Within r2SCAN+D3(BJ), a sheet of monoclinic SnBeS2 (#8) (layer number N = 1) (remark: doubtful) is found to have an ionization energy of 6.12 eV.
Within PBE, Al substituting for Co in CoCu (R-3m) (25% Al) is found to have a density of states within about 0.4 eV of the Fermi level of 0.792 states/eV per atom, a spin polarisation near the Fermi level of -60.95 %, a net spin moment of the cell of 3.752 μB and a largest spin moment on one atom of 1.272 μB.